| crystal | space group | method | remark | energy of formation [eV per atom] |
|---|---|---|---|---|
| vanadium cobalt antimonide V4Co5Sb5 | No. 82 | HSE06 | doubtful: it includes the strain energy of another functional's geometry | -0.18 |
| H2Pb2O3 | No. 164 | RPA@r²SCAN | doubtful: it includes the strain energy of another functional's geometry | -0.98 |